* wurtzite gallium mononitride, Rh incorporated on the Ga sublattice (Rh_{Ga}), charge -1, spin 3/2, about C3v symmetry, nucleus: Ga with 4 N at 1.95 Å, 5.19 Å from the atom with the most spin: r2SCAN on HSE06 geometries quadrupole coupling eQVzz/h of ⁶⁹Ga -0.34 MHz, net spin on the atom (in its Voronoi cell) 0.003 electrons